DFT results

r2SCAN+rVV10 run on Ca11AlSb9 [Iba2, no. 45] finished: m*_DOS (electrons) = 3.0 mₑ, NC (300 K) = 1.3e+20 cm⁻³, E_CB2 − E_CB1 = 0.00 eV, effective hole mass = 0.51 mₑ, hole DOS effective mass = 1.1 mₑ, valence band effective density of states Nv at 300 K = 3.1e+19 cm⁻³
r2SCAN meta-GGA run on Na3LiPu2S6 [C2/m] finished: m*_DOS (electrons) = 11 mₑ, NC (300 K) = 8.8e+20 cm⁻³, energy separation to the next conduction band of the same spin = 0.00 eV, E_CBM(opposite spin) − E_CBM = 1.32 eV, effective hole mass = 1.5 mₑ, hole DOS effective mass = 1.5 mₑ
r2SCAN+rVV10 run on K3VTe2Se2 [Fmm2, no. 42] finished: m*_DOS (electrons) = 1.3 mₑ, NC (300 K) = 3.6e+19 cm⁻³, E_CB2 − E_CB1 = 0.10 eV, effective hole mass = 0.77 mₑ, hole DOS effective mass = 0.87 mₑ, valence band effective density of states Nv at 300 K = 2e+19 cm⁻³
r2SCAN+rVV10 run on C13H14N4S [Pc, no. 7] finished: m*_DOS (electrons) = 15 mₑ, NC (300 K) = 1.5e+21 cm⁻³, E_CB2 − E_CB1 = 0.00 eV, hole DOS effective mass = 23 mₑ, valence band effective density of states Nv at 300 K = 2.7e+21 cm⁻³, energy separation ΔE to the next valence band = 0.00 eV
r2SCAN+U run on Al2CrO5 [C2/c, no. 15] finished: m*_DOS (electrons) = 4.5 mₑ, NC (300 K) = 2.4e+20 cm⁻³, energy separation to the next conduction band of the same spin = 0.00 eV, E_CBM(opposite spin) − E_CBM = 1.79 eV, effective hole mass = 3.5 mₑ, hole DOS effective mass = 5.4 mₑ
r2SCAN meta-GGA run on Ag2Cd(CO3)2 [R-3, no. 148] finished: m*_DOS (electrons) = 0.62 mₑ, NC (300 K) = 1.2e+19 cm⁻³, E_CB2 − E_CB1 = 1.60 eV, effective hole mass = 4.6 mₑ, hole DOS effective mass = 9.6 mₑ, valence band effective density of states Nv at 300 K = 7.4e+20 cm⁻³
r2SCAN+rVV10 run on RbNaPbCl6 [P312, no. 149] finished: m*_DOS (electrons) = 1.4 mₑ, NC (300 K) = 4e+19 cm⁻³, E_CB2 − E_CB1 = 4.82 eV, effective hole mass = 23 mₑ, hole DOS effective mass = 23 mₑ, valence band effective density of states Nv at 300 K = 2.8e+21 cm⁻³
r2SCAN meta-GGA run on K6H2ClF3 [C2/m, no. 12] finished: m*_DOS (electrons) = 0.91 mₑ, NC (300 K) = 2.2e+19 cm⁻³, E_CB2 − E_CB1 = 0.70 eV, effective hole mass = 8.2 mₑ, hole DOS effective mass = 16 mₑ, valence band effective density of states Nv at 300 K = 1.6e+21 cm⁻³
r2SCAN+rVV10 run on K2Ba3Cu2Sb2S10 [C2/m, no. 12] finished: m*_DOS (electrons) = 2.1 mₑ, NC (300 K) = 7.8e+19 cm⁻³, E_CB2 − E_CB1 = 0.08 eV, effective hole mass = 2.7 mₑ, hole DOS effective mass = 4.9 mₑ, valence band effective density of states Nv at 300 K = 2.7e+20 cm⁻³
r2SCAN meta-GGA run on lithium zinc phosphate [Pna2_1, no. 33] finished: m*_DOS (electrons) = 0.54 mₑ, NC (300 K) = 9.8e+18 cm⁻³, E_CB2 − E_CB1 = 1.25 eV, effective hole mass = 4.4 mₑ, hole DOS effective mass = 7.5 mₑ, valence band effective density of states Nv at 300 K = 5.2e+20 cm⁻³
r2SCAN meta-GGA run on LiCuF2 [R-3m, no. 166] finished: m*_DOS (electrons) = 2.1 mₑ, NC (300 K) = 7.5e+19 cm⁻³, E_CB2 − E_CB1 = 4.86 eV, effective hole mass = 2.4 mₑ, hole DOS effective mass = 13 mₑ, valence band effective density of states Nv at 300 K = 1.1e+21 cm⁻³
r2SCAN+U run on KTi4Cl11 [P1, no. 1] finished: m*_DOS (electrons) = 2.3 mₑ, NC (300 K) = 8.9e+19 cm⁻³, energy separation to the next conduction band of the same spin = 0.29 eV, E_CBM(opposite spin) − E_CBM = 0.26 eV, effective hole mass = 3.1 mₑ, hole DOS effective mass = 4.4 mₑ
r2SCAN meta-GGA run on KSc2InS4 [P-6m2, no. 187] finished: m*_DOS (electrons) = 2.1 mₑ, NC (300 K) = 7.7e+19 cm⁻³, E_CB2 − E_CB1 = 0.02 eV, effective hole mass = 0.83 mₑ, hole DOS effective mass = 1.7 mₑ, valence band effective density of states Nv at 300 K = 5.5e+19 cm⁻³
r2SCAN+rVV10 run on C12H12Cl2CuN8O8 [C2/m, no. 12] finished: m*_DOS (electrons) = 18 mₑ, NC (300 K) = 2e+21 cm⁻³, energy separation to the next conduction band of the same spin = 2.04 eV, E_CBM(opposite spin) − E_CBM = 2.02 eV, effective hole mass = 2.3 mₑ, hole DOS effective mass = 3.8 mₑ
r2SCAN+rVV10 run on Sr17Ta10S42 [P1, no. 1] finished: m*_DOS (electrons) = 7.1 mₑ, NC (300 K) = 4.8e+20 cm⁻³, E_CB2 − E_CB1 = 0.01 eV, effective hole mass = 23 mₑ, hole DOS effective mass = 6.1 mₑ, valence band effective density of states Nv at 300 K = 3.8e+20 cm⁻³
r2SCAN+rVV10 run on YZnInTe3 [Pnma, no. 62] finished: m*_DOS (electrons) = 1.3 mₑ, NC (300 K) = 3.8e+19 cm⁻³, E_CB2 − E_CB1 = 0.00 eV, effective hole mass = 0.53 mₑ, hole DOS effective mass = 0.84 mₑ, valence band effective density of states Nv at 300 K = 1.9e+19 cm⁻³
r2SCAN+U run on LaMn3Cr4O12 [Im-3] finished: m*_DOS (electrons) = 23 mₑ, NC (300 K) = 2.7e+21 cm⁻³, energy separation to the next conduction band of the same spin = 0.00 eV, effective hole mass = 3.8 mₑ, hole DOS effective mass = 7.8 mₑ, valence band effective density of states Nv at 300 K = 5.5e+20 cm⁻³
r2SCAN+rVV10 run on RbGaBr3 [P2_1/c, no. 14] finished: m*_DOS (electrons) = 3.5 mₑ, NC (300 K) = 1.7e+20 cm⁻³, E_CB2 − E_CB1 = 0.00 eV, effective hole mass = 5.5 mₑ, hole DOS effective mass = 5.8 mₑ, valence band effective density of states Nv at 300 K = 3.5e+20 cm⁻³
r2SCAN+U run on Fe2GeO5 [P-1] finished: m*_DOS (electrons) = 5.4 mₑ, NC (300 K) = 3.2e+20 cm⁻³, energy separation to the next conduction band of the same spin = 0.01 eV, E_CBM(opposite spin) − E_CBM = 0.19 eV, effective hole mass = 2.2 mₑ, hole DOS effective mass = 2.9 mₑ
r2SCAN+rVV10 run on RbLuBeSe3 [Cmcm] finished: m*_DOS (electrons) = 0.64 mₑ, NC (300 K) = 1.3e+19 cm⁻³, E_CB2 − E_CB1 = 0.40 eV, effective hole mass = 0.59 mₑ, hole DOS effective mass = 1.1 mₑ, valence band effective density of states Nv at 300 K = 3e+19 cm⁻³
r2SCAN meta-GGA run on neodymium carbodiimide [C2/m, no. 12] finished: m*_DOS (electrons) = 2.1 mₑ, NC (300 K) = 7.8e+19 cm⁻³, E_CB2 − E_CB1 = 1.09 eV, effective hole mass = 2.1 mₑ, hole DOS effective mass = 4.1 mₑ, valence band effective density of states Nv at 300 K = 2.1e+20 cm⁻³
r2SCAN+rVV10 run on Rb3Ba2NpSe6 [C2/m, no. 12] finished: m*_DOS (electrons) = 8.0 mₑ, NC (300 K) = 5.6e+20 cm⁻³, energy separation to the next conduction band of the same spin = 0.01 eV, effective hole mass = 19 mₑ, hole DOS effective mass = 9.1 mₑ, valence band effective density of states Nv at 300 K = 6.9e+20 cm⁻³
r2SCAN+rVV10 run on CsVH2Cl8 [C2/m, no. 12] finished: m*_DOS (electrons) = 6.0 mₑ, NC (300 K) = 3.7e+20 cm⁻³, E_CB2 − E_CB1 = 0.00 eV, effective hole mass = 2.0 mₑ, hole DOS effective mass = 5.2 mₑ, valence band effective density of states Nv at 300 K = 2.9e+20 cm⁻³
r2SCAN+U run on CuFeF6 [Fm-3m] finished: m*_DOS (electrons) = 2.3 mₑ, NC (300 K) = 8.5e+19 cm⁻³, energy separation to the next conduction band of the same spin = 1.05 eV, E_CBM(opposite spin) − E_CBM = 2.44 eV, effective hole mass = 0.81 mₑ, hole DOS effective mass = 5.0 mₑ